Formula & Symmetry & Case & Functional & Remark & Result \\
\hline
a Si dangling bond (backed by two Si and one O) near the interface of SiO2 on Si(001) & - & 1.2 Å into the Si from interface 1, total charge 0, reaction: Si-H + NH3 → Si-NH2 + H2 & r²SCAN & one path at one site in one model; only H's modes are counted; not checked against measurements & change in forward barrier height due to zero-point energy, for hydrogen -0.175 eV; zero-point energy of the transition state minus that of the reactant state, with deuterium -0.124 eV; zero-point shift of the backward barrier, protium -0.022 eV; zero-point shift of the backward barrier, ²H -0.016 eV; ZPE correction to the reaction energy (H) -0.153 eV; ZPE correction to the reaction energy (D) -0.108 eV \\
reaction Ir(cod)(Cp)* → Ir(Cp)* + cod* on Ir(111) precovered with 7.4 O per nm² & - & 1.61 nm² cell, cod: 1,5-cyclooctadiene & optB88-vdW//rev-vdW-DF2 & the same calculation in rev-vdW-DF2 missed its lab check on clean surfaces' barriers; any barrier to entering the layer is left out; DFT didn't follow the whole path & energy of the activated complex relative to the reactant in the gas phase -0.45 eV \\
wurtzite GaN & P63mc & As on N's site next to Fe on Ga's site, charge 0, spin 5/2, about C3v symmetry, nucleus: N with 3 Ga at 1.94 Å and 1 Fe at 1.95 Å, 1.95 Å from the atom with the most spin, mean of 3 alike & HSE06 & - & principal component of A(¹⁴N) with the smallest absolute value 3.47 MHz; intermediate-magnitude principal value of the ¹⁴N hyperfine tensor 3.58 MHz; ¹⁴N hyperfine A-tensor eigenvalue with the largest absolute value 6.21 MHz; core-polarization contribution to the ¹⁴N isotropic hyperfine coupling constant -1.52 MHz \\
the aqueous cleavage of the Si-O bond of Si(OH)2-O in the ring Si(OH)2O(SiH2O)2 (a cluster model of strained SiO2) by HF2⁻ with NH4⁺ & - & 3 further explicit waters, etchant at 1 mol/L, its parts already together, associative path & LC-ωPBE-D3(BJ)/SMD//B3LYP-D4 & this method missed its lab check; the change with temperature is unreliable & log10 of the pseudo-first-order Eyring rate constant per bond in s⁻¹ at 80 °C and 1 mol/L preassociated etchant 2.3 \\
CH2CC* dissociation to CHCC* + H* on the (110) face of Al-terminated D0₂₃ (ZrAl3-type) ZrAl3 & - & - & r2SCAN+rVV10//rev-vdW-DF2 & not checked against measurements & surface reaction energy ΔE, each adsorbate in its own cell 0.01 eV \\
NH3 on Ru(0001) + 3.1 Me-amd/nm² precoverage & - & 1.59 nm² cell, Me-amd: N,N'-dimethylacetamidinate & rev-vdW-DF2 & - & shortest N–Ru bond length between adsorbate and surface 2.18 Å; maximum N-H bond length within the adsorbate 1.03 Å \\
amorphous oxide with a metal composition of In:Ga:Zn = 1:3:6 & - & Zn atom (neighbours O at 1.95, 1.98 and 2.12 Å; H at 1.57 Å; nearest metal Zn at 2.58 Å; 1.57 Å from the defect) at interstitial H (charge -1; as H on metal; nearest metals Zn at 1.6 Å, Zn at 1.8 Å, Zn at 2.6 Å, Ga at 2.9 Å and Ga at 3.4 Å) & r2SCAN ΔSCF & not checked against measurements; a learned potential made the glass; usually not the lowest form at this charge; includes a lasting rearrangement of the glass; without the cell's charged background, about 0.2 eV higher per unit of positive charge & Zn 2p binding energy relative to the average for zinc in the defect-free film 0.31 eV \\
aqueous cleavage of the Si-O bond of the silicon oxynitride cluster model Si(NH2)3-OSiH3 by OH⁻ with N(CH3)4⁺ & - & extra explicit H2O: 3, etchant: 1 mol/L, preassociated, mechanism: associative & PBE0-D3(BJ)/SMD//B3LYP-D4 & this method missed its lab check; the change with temperature is unreliable & log10 of the pseudo-first-order Eyring rate constant per bond in s⁻¹ at 80 °C and 1 mol/L preassociated etchant 2.5 \\
3C-SiC & No. 216 & B–B defect pair (B_Si–B_C), 3C polytype, charge 0, C3v symmetry, atom: the defect's B nearest to Si, with 3 Si as neighbours & r²SCAN & - & Einstein frequency along the stiffest axis (all other atoms fixed) 809 cm⁻¹; Einstein wavenumber along the intermediate principal axis (all other atoms fixed) 808 cm⁻¹; ν̃_E (softest axis, all other atoms fixed) 410 cm⁻¹ \\
Si2H6(ads) → SiH3SiH2(ads) + H(ads) over Cl-precovered (7.2 per nm²) Ru/Si-terminated RuSi(110) of the CsCl type & - & surface cell area 0.97 nm² & r2SCAN+rVV10//rev-vdW-DF2 & the same calculation in rev-vdW-DF2 missed its lab check on clean surfaces' barriers; the surface itself rearranges; an adsorbate has partly split; the layer rearranges into a higher form than its reference, and a lower one may exist & transition-state energy relative to the separately adsorbed products 0.51 eV \\
β-phase Si3N4 (0001) surface with areal densities of 6.0 NH2/nm² and 6.0 NH/nm² & - & band of the rock of CH3 bonded to N (the higher in wavenumber of 2 such; 3 modes per cell) at the reacting site after the step N-H* + Hf(NMe2)4 → N-Hf(NMe2)3* + HNMe2, cell area 1.5 nm² & r2SCAN+rVV10 & such values missed their lab check in r2SCAN+rVV10; the product may have lower forms & intensity-weighted band centre (harmonic) 1259 cm⁻¹ \\
Ti(CH3CH(CH3)O)4 adsorbed on Si-terminated C54-TiSi2(111) precovered with 4.4 I per nm² & - & 1.82 nm² cell & RPBE//rev-vdW-DF2 & a rough estimate, and no saddle; the path's top lies elsewhere & energy required to push the molecule through the adsorbed layer, relative to the gas 5.49 eV \\
hexagonal La2O3 & - & Si–N defect pair (Si_La–N_O), charge -1, spin 1/2, on the O site with 4 La at a mean 2.39 Å, about C1 symmetry, nucleus: La with 7 O at 2.32 to 2.79 Å, 3.86 Å from the atom with the most spin & DD-PBE0 on HSE06 geometries & this charge is never the stable one; the cell is far too small for this state & Voronoi spin population of the atom 0.005 electrons \\
gaseous Ti(NEtMe) & - & name: (ethylmethylamido)titanium & binary-encounter-Bethe (BEB) theory on G0W0 levels//ωB97X-D3(BJ) & not checked against measurements; a ground state's spin is unsure & electron collisional ionisation rate coefficient in a Maxwellian plasma with kT_e = 2 eV 2.2e-15 m³/s; electron collisional ionisation rate coefficient in a Maxwellian plasma with kT_e = 3 eV 9.8e-15 m³/s; electron collisional ionisation rate coefficient in a Maxwellian plasma with kT_e = 5 eV 4e-14 m³/s; electron collisional ionisation rate coefficient in a Maxwellian plasma with kT_e = 10 eV 1.5e-13 m³/s \\
gas-phase DEA channel Fe(OAc)3 + e⁻ → Fe(OAc)2⁻ (rearranged) + OAc & - & - & r2SCAN-D4//ωB97X-D3(BJ) & not checked against measurements & minimum energy thermochemically required for the reaction at 0 K 2.19 eV \\
clean (-111) facet of m-ZrO2 & - & reaction Zr* + CH3SH(g) → Zr(SCH3)* + H* (on O) at a top Zr atom (originally bonded to 6 O), 1.33 nm² surface cell & rev-vdW-DF2//r2SCAN+rVV10 & not checked against measurements & reaction energy of the ligand's uptake -1.56 eV \\
all-amorphous HfO2-on-In3GaZn2O8 stack & - & In atom (bonded to 5 O at 2.05 to 2.25 Å; 2.4 Å from the defect's centre; 4.4 Å into the amorphous In3GaZn2O8 from the interface) at interstitial H (charge +1; 6.2 Å into the amorphous In3GaZn2O8 from the interface) in a stack & r2SCAN ΔSCF on HSE06 geometries & atoms' shifts narrowly missed their lab check; one small model of the interface & In 3d core-level shift relative to the same atom in the defect-free structure 0.35 eV \\
P occupying Al sites at the coincidence-lattice interface of Al3Sc(111) against N-terminated TaN(0001) (WC structure) & - & 1 solute per 0.87 nm², 1:4 surface unit cell match, twist angle 0°, TaN strain -1.6% and -1.6% & RPBE & the same calculation in r2SCAN missed its lab check; an idealized interface, with no sites tried inside the TaN; the conductor would break within itself first; the fracture surfaces are metastable & Rice-Wang ΔW_sep per solute, solute retained on the cleaved Al3Sc surface (< 0 embrittling) -0.91 eV \\
WSe2 & P63/mmc & 2H polytype, in shear on (0001) along [1-100], other stresses relaxed & r2SCAN+rVV10 & - & ΔV/V_0 at shear strain γ = 6.1% 0.8 %; ΔV/V_0 at shear strain γ = 7% 1.0 %; ΔV/V_0 at shear strain γ = 10.5% 1.1 % \\
gaseous WCp(CO) & - & name: carbonyl(cyclopentadienyl)tungsten & G0W0@ωB97X-D3(BJ)//ωB97X-D3(BJ) & not checked against measurements; a ground state's spin is unsure & BE of occupied level 1 (levels counted from the highest, degeneracies grouped) 7.1 eV; BE of occupied level 2 (levels counted from the highest, degeneracies grouped) 8.0 eV; BE of occupied level 3 (levels counted from the highest, degeneracies grouped) 8.2 eV; BE of occupied level 4 (levels counted from the highest, degeneracies grouped) 9.8 eV; BE of occupied level 5 (levels counted from the highest, degeneracies grouped) 10.5 eV; BE of occupied level 6 (levels counted from the highest, degeneracies grouped) 13.1 eV \\
encounter complex in the gas-phase protolytic reaction of Ir(OH)2F4 with H2O yielding Ir(OH)3F3 and HF & - & quartet state & PW6B95-D3(BJ)//ωB97X-D3(BJ) & not checked against measurements; strong spin-orbit coupling is left out & enthalpy relative to the separated reactants at 298 K -50.6 kJ mol⁻¹ \\
MoF6 on hydroxylated monoclinic HfO2(001) with 7.6 bridging OH per nm² & - & non-dissociative adsorption, θ = 0.95 nm⁻² & RPBE-D3//r2SCAN+rVV10 & not checked against measurements; at best metastable, as a reacted form is lower in r2SCAN+rVV10 & adsorption energy, negative when adsorption is favourable -0.74 eV \\
rutile TiO2 & - & Y dopant on a Ti site, charge 0, spin 1/2, about C1 symmetry, nucleus: O with 3 Ti at 2.11 to 2.17 Å, with the most spin & HSE06 & - & net p-electron spin within the atom's projector augmented-wave sphere 0.707 electrons \\
the reactant complex of the gas-phase ligand exchange NbH3Cp2 + AlH3 → NbH4Cp + AlH2Cp & - & singlet & ωB97M-V//ωB97X-D3(BJ) & not checked against measurements & enthalpy relative to the separated reactants at 298 K -86.8 kJ mol⁻¹ \\